DFT results

Formula; Case; Functional; Remark; Result
adsorbed Ru(PF3)2 on Ru(0001); -; r2SCAN+rVV10//rev-vdW-DF2; the same calculation in rev-vdW-DF2 missed its lab check; reaction energy to form it from solid ruthenium and gaseous HF, PH3 and H2 -5.29 eV
one extra H2O molecule (intact or dissociated into two OH groups) in a-InGaZnO4 (cooling rate 3 K/ps); at a site beside a void where it rests at charge 0 as two hydroxyls, with O bonded to Ga at 1.91 Å, Zn at 2.01 Å, Zn at 2.09 Å, and O bonded to Ga at 2.01 Å, In at 2.26 Å, Fermi level at the conduction band minimum, against water vapour; DD-PBE0; "a learned potential made the glass; not checked against measurements, and a related check on crystals missed; without dispersion; one site in one model"; defect formation energy, q = 0 -1.17 eV
adsorbed SiHN(CH3)2 on Mo(110); -; RPBE//rev-vdW-DF2; the same calculation in rev-vdW-DF2 missed its lab check; formation energy with CH4(g), NH3(g), SiH4(g) and H2(g) as reference species 0.52 eV